GGA-PBE predicts that RhCoAs in Pnma, No. 62 (+2.4% uniaxial strain along [010]) has a longest center-to-vertex distance in the As coordination polyhedron of 2.693 angstrom and an avg. transverse strain ε<sub>T</sub> of -0.820 %. GGA-PBE predicts that Ga<sub>2</sub>AsSb in Pmm2, No. 25 (+1.2% biaxial strain in the (100) plane) has a longest center-to-vertex distance in the As coordination polyhedron of 2.562 angstrom and a perpendicular strain ε<sub>⊥</sub> along the (100) normal of -0.588 %. GGA-PBE predicts that In<sub>4</sub>PAs<sub>3</sub> in Cmm2, No. 35 has a longest center-to-vertex distance in the As coordination polyhedron of 2.678 angstrom. PBE+D3(BJ) predicts that As in Cmce, No. 64 has a longest center-to-vertex distance in the As coordination polyhedron of 2.512 angstrom. GGA-PBEsol predicts that In<sub>2</sub>Al<sub>3</sub>As<sub>5</sub> in C2, No. 5 (-1.5% biaxial strain in the (001) plane) has a longest center-to-vertex distance in the As coordination polyhedron of 2.625 angstrom and a perpendicular strain ε<sub>⊥</sub> along the (001) normal of 1.303 %. GGA-PBEsol predicts that Ga<sub>2</sub>PAs in Pmn2<sub>1</sub>, No. 31 has a longest center-to-vertex distance in the As coordination polyhedron of 2.449 angstrom. GGA-PBEsol gives BaCdAs<sub>2</sub>O<sub>7</sub> in P-1, No. 2 a longest center-to-vertex distance in the As coordination polyhedron of 1.794 angstrom. GGA-PBE gives CuGaAsCl in I212121 a longest center-to-vertex distance in the As coordination polyhedron of 2.414 angstrom. r²SCAN gives Nb2AsP in Pc (-1% uniaxial strain along [100]) a longest center-to-vertex distance in the As coordination polyhedron of 2.608 angstrom and an avg. transverse strain ε<sub>T</sub> of 0.222 %. GGA-PBEsol predicts that Ga3Al4P2As5 in Cm (-2% biaxial strain in the (010) plane) has a longest center-to-vertex distance in the As coordination polyhedron of 2.436 angstrom and a perpendicular strain ε<sub>⊥</sub> along the (010) normal of 1.318 %. GGA-PBEsol predicts that In<sub>4</sub>As<sub>3</sub>Sb in Cm, No. 8 (+2% biaxial strain in the (001) plane) has a longest center-to-vertex distance in the As coordination polyhedron of 2.707 angstrom and a perpendicular strain ε<sub>⊥</sub> along the (001) normal of -1.861 %. GGA-PBEsol gives Ga<sub>2</sub>AlAs<sub>3</sub> in Imm2, No. 44 a longest center-to-vertex distance in the As coordination polyhedron of 2.467 angstrom. PBE+D3(BJ) gives VAsCl in Amm2, No. 38 (-4.5% biaxial strain in the (100) plane) a longest center-to-vertex distance in the As coordination polyhedron of 2.573 angstrom and a perpendicular strain ε<sub>⊥</sub> along the (100) normal of 2.147 %. GGA-PBE predicts that Ba<sub>2</sub>Al<sub>4</sub>AsP<sub>3</sub> in P2<sub>1</sub>, No. 4 (-1.5% uniaxial strain along [100]) has a longest center-to-vertex distance in the As coordination polyhedron of 2.571 angstrom and an avg. transverse strain ε<sub>T</sub> of 0.567 %. GGA-PBEsol predicts that GaAlAsP in Pm, No. 6 (-1.5% uniaxial strain along [010]) has a longest center-to-vertex distance in the As coordination polyhedron of 2.441 angstrom and an avg. transverse strain ε<sub>T</sub> of 0.367 %. GGA-PBEsol gives Al3As2Sb in Imm2 (+1% uniaxial strain along [010]) a longest center-to-vertex distance in the As coordination polyhedron of 2.487 angstrom and an avg. transverse strain ε<sub>T</sub> of -0.264 %.